* MnZn2Te3 (space group Cm), -0.8% uniaxial strain along [100]: PBE maximum spin magnetic moment on a single atom 4.143 μB, strain energy per atom 0.295 meV per atom, tension-positive uniaxial stress -0.394 GPa
* hexagonal CeZn₅ (space group #191), biaxial ε∥ = +2.4%, (112̄0) plane: PBEsol maximum spin magnetic moment on a single atom 0.513 μB, strain energy per atom 7.727 meV per atom, avg. in-plane stress (+ = tension) 3.297 GPa